Computed values

Compound	Space group	System	Functional	Remark	Result
the reaction MoOCl3* + Si* → MoOCl2* + SiCl* on Mo(110)	-	-	optB88-vdW//rev-vdW-DF2	the same calculation in rev-vdW-DF2 missed its lab check	barrier height from the separately adsorbed reactants 1.24 eV
reduced-density amorphous InGaZnO₄ (ρ = 5.24 g cm⁻³)	-	O atom (bonded to 2 In and 1 Ga; 3.74 Å from the defect) at an O vacancy (charge +2; the missing O was bonded to 2 Ga and 1 Zn; nearest metals Zn at 1.7 Å, Ga at 2.6 Å, Ga at 2.8 Å, Ga at 3.6 Å and Ga at 3.7 Å)	LAK on r2SCAN geometries	such values missed their lab check; a learned potential made the glass; includes a lasting rearrangement of the glass	C_Q(¹⁷O) 4.68 MHz
OH-terminated amorphous HfO₂ (6.7 OH nm⁻²)	-	reaction O-H* + Hf(NEtMe)4 → O-Hf(NEtMe)3* + HNEtMe (Hf(NEtMe)4 = tetrakis(ethylmethylamido)hafnium) at a full inhibitor layer of aniline (bound by aniline + OH* → C6H6N* + H2O; 4.2 per nm²), supercell area of 1.19 nm²	r2SCAN+rVV10	not checked against measurements; a surface atom is drawn up, over an unknown barrier; one patch of a glass that a learned potential made	reaction energy from the separated reactants to the adsorbed products 0.05 eV; reaction energy from the separated reactants to the separated products 0.54 eV
h-BN-like ZnO with 41.7% Be substitution on the cation sublattice, layers constrained to be planar	-	zero stress, one Zn₂₈Be₂₀O₄₈ special quasirandom structure (SQS)	HSE06 on r2SCAN+rVV10 geometries	not checked against measurements	VBM relative to wurtzite, aligned at the anions 0.01 eV; conduction band minimum relative to that of the wurtzite phase, anion-aligned -0.06 eV
diamond (C)	-	Na substitutional, charge state 0, 3 unpaired spins	r2SCAN + T-matrix	not checked against measurements; leaves out scattering by the defect's spin or reorientation; rough, as a distortion around the defect is nearly unstable	frequency of resonant phonon scattering 3.0 THz
gaseous GaMe2(SMe)	-	name: (methanethiolato)dimethylgallium	CCSD(T)//ωB97X-D3(BJ)	not checked against measurements	ionisation energy (vertical) 8.91 eV; ionization energy (adiabatic) 8.47 eV; EA_adiab 0.16 eV; anion VDE 1.09 eV
amorphous In-Ga-Zn oxide (In:Ga:Zn = 3:1:1)	-	Ga atom (neighbours O at 1.85, 1.85 and 1.86 Å; H at 1.59 Å; nearest metal Ga at 3.22 Å; 1.59 Å from the defect) at an O vacancy holding one H (charge +1; as H on metal; the missing O was bonded to 2 In, 1 Ga and 1 Zn; nearest metals Ga at 1.9 Å, In at 2.4 Å, In at 2.5 Å, Zn at 2.6 Å and In at 3.4 Å)	LAK ΔSCF on r2SCAN geometries	not checked against measurements; a learned potential made the glass; without the cell's charged background, about 0.2 eV higher per unit of positive charge	Ga 2p binding energy relative to the average for gallium in the defect-free film 0.02 eV
ZrO2	Pca21	Pd on Zr's site	r2SCAN with HSE06 band edges	less sure for a partly filled d or f shell; the host's gap may be too narrow	(2−/3−) thermodynamic transition level above the valence band edge 3.79 eV; (2−/3−) thermodynamic transition level below the conduction band edge 1.71 eV; (3−/4−) thermodynamic transition level above the valence band edge 4.08 eV; (3−/4−) thermodynamic transition level below the conduction band edge 1.42 eV